When AgCuSb (F-43m) (-1.5% biaxial strain in the (001) plane) is calculated with GGA-PBEsol, the mean density of states in a window of roughly ±0.2 eV centred on EF is 0.327 states/eV per atom, the mean carrier speed at the Fermi energy is 10.09 10⁵ m/s, the E(ε) − E(0) is 1.925 meV per atom and the average in-plane normal stress (+ tensile, − compressive) is -1.358 GPa.
When Sn3CSi2 (No. 44) is calculated with optB88-vdW, the mean density of states in a window of roughly ±0.2 eV centred on EF is 0.279 states/eV per atom.
We ran r2SCAN+SOC on ScLa4 (No. 166) (under an applied pressure of 1.5 GPa) and found that its mean density of states in a window of roughly ±0.2 eV centred on EF is 1.468 states/eV per atom.
We ran r²SCAN on AlCuNi2 (No. 119) and found that its mean density of states in a window of roughly ±0.2 eV centred on EF is 0.493 states/eV per atom, its mean carrier speed at the Fermi energy is 4.940 10⁵ m/s, its isotropically averaged Drude plasma energy is 5.574 eV, its ab-plane unscreened plasma frequency is 4.827 eV, its intraband plasma frequency ωp (E ∥ c) is 6.829 eV and its direction-averaged resistivity scaling figure of merit (ρ0λ) is 8.832 10⁻¹⁶ Ω m².
We ran OFR2 on Ag5Pt3 (No. 166) (remark: doubtful) and found that its mean density of states in a window of roughly ±0.2 eV centred on EF is 0.366 states/eV per atom.
We ran GGA-PBEsol on GaCuLaSc (No. 216) and found that its mean density of states in a window of roughly ±0.2 eV centred on EF is 1.029 states/eV per atom, its mean carrier speed at the Fermi energy is 2.044 10⁵ m/s, its GH is 18.70 GPa, its Hill-averaged Young's modulus is 51.55 GPa, its C11 is 94.97 GPa and its C12 is 58.66 GPa.
We ran HSE03+SOC on Ga4V2Hf (No. 139) and found that its mean density of states in a window of roughly ±0.2 eV centred on EF is 0.272 states/eV per atom.
We ran OFR2 on AgAl4 (R-3m) (+2% uniaxial strain along [11-20]) and found that its mean density of states in a window of roughly ±0.2 eV centred on EF is 0.316 states/eV per atom, its E(ε) − E(0) is 2.444 meV per atom and its stress along the uniaxial loading direction (positive for tension) is 2.448 GPa.
We ran HSE on Au3Mg (No. 139) and found that its mean density of states in a window of roughly ±0.2 eV centred on EF is 0.246 states/eV per atom and its mean carrier speed at the Fermi energy is 13.97 10⁵ m/s.
We ran GGA-PBEsol on Al2CuTi (No. 225) and found that its mean density of states in a window of roughly ±0.2 eV centred on EF is 0.847 states/eV per atom, its mean carrier speed at the Fermi energy is 2.826 10⁵ m/s, its GH is 24.33 GPa, its Hill-averaged Young's modulus is 68.15 GPa, its C11 is 126.9 GPa and its C12 is 107.6 GPa.
When AgAuY2 (No. 38) is calculated with r²SCAN, the mean density of states in a window of roughly ±0.2 eV centred on EF is 0.768 states/eV per atom and the mean carrier speed at the Fermi energy is 3.646 10⁵ m/s.
We ran LDA on Nb5WC3 (P3m1) (remark: doubtful) and found that its mean density of states in a window of roughly ±0.2 eV centred on EF is 0.418 states/eV per atom.
We ran r²SCAN on VTaB4 (No. 191) and found that its mean density of states in a window of roughly ±0.2 eV centred on EF is 0.372 states/eV per atom, its GH is 232.2 GPa, its Hill-averaged Young's modulus is 555.0 GPa, its C11 is 667.9 GPa, its C12 is 133.2 GPa and its C13 is 167.4 GPa.
When V3N (No. 182) (at the lattice parameters of Fe3N) is calculated with r²SCAN, the mean density of states in a window of roughly ±0.2 eV centred on EF is 1.098 states/eV per atom.
We ran HSE on Sc4PAs3 (No. 65) (uniaxial strain ε = +3% along [010]) and found that its mean density of states in a window of roughly ±0.2 eV centred on EF is 0.078 states/eV per atom, its E(ε) − E(0) is 9.773 meV per atom and its stress along the uniaxial loading direction (positive for tension) is 4.967 GPa.
When GaCu2Mn (No. 225) is calculated with rSCAN, the mean density of states in a window of roughly ±0.2 eV centred on EF is 0.303 states/eV per atom, the mean carrier speed at the Fermi energy is 8.410 10⁵ m/s, the spin polarization P close to the Fermi level is -9.83 % and the maximum site-projected spin moment is 3.874 Bohr magnetons.
When B20 AlPt (uniaxial strain ε = +2.4% along [111]) is calculated with r²SCAN, the mean density of states in a window of roughly ±0.2 eV centred on EF is 0.197 states/eV per atom, the E(ε) − E(0) is 5.398 meV per atom and the stress along the uniaxial loading direction (positive for tension) is 4.863 GPa.
When Cr6AlGaN2 (Fm-3m) is calculated with LDA, the mean density of states in a window of roughly ±0.2 eV centred on EF is 1.037 states/eV per atom.
When Ga4N3As (No. 156) is calculated with HSE, the mean density of states in a window of roughly ±0.2 eV centred on EF is 0.041 states/eV per atom.
We ran r2SCAN+SOC on AlMoTi2N2 (No. 44) (under an applied pressure of 12 GPa) and found that its mean density of states in a window of roughly ±0.2 eV centred on EF is 0.608 states/eV per atom.
When In3AgRh2 (No. 123) is calculated with r²SCAN, the mean density of states in a window of roughly ±0.2 eV centred on EF is 0.398 states/eV per atom, the isotropically averaged Drude plasma energy is 5.235 eV, the ab-plane unscreened plasma frequency is 4.954 eV, the intraband plasma frequency ωp (E ∥ c) is 5.757 eV, the direction-averaged resistivity scaling figure of merit (ρ0λ) is 13.76 10⁻¹⁶ Ω m² and the product of resistivity and electron mean free path in the ab plane is 15.08 10⁻¹⁶ Ω m².
When In4CuAu (No. 123) is calculated with GGA-PBEsol, the mean density of states in a window of roughly ±0.2 eV centred on EF is 0.337 states/eV per atom, the GH is 27.72 GPa, the Hill-averaged Young's modulus is 73.44 GPa, the C11 is 105.3 GPa, the C12 is 54.43 GPa and the C13 is 52.13 GPa.
We ran HSE on Al5Ag2 (No. 12) (at the lattice parameters of Co2Al5) and found that its mean density of states in a window of roughly ±0.2 eV centred on EF is 0.256 states/eV per atom.
When PbMo3 (No. 223) is calculated with r2SCAN+SOC, the mean density of states in a window of roughly ±0.2 eV centred on EF is 0.607 states/eV per atom.